DFT results

Task: estimate the LDA result for KNbO3 with the perovskite structure (R3m, stress-free, axes a_pc ≤ b_pc ≤ c_pc) (remark: not checked against measurements; one mode may be slightly unstable).
Answer: mean polar displacement of Nb along a 0.078 Å, mean polar displacement of Nb along b 0.078 Å and mean polar displacement of Nb along c 0.080 Å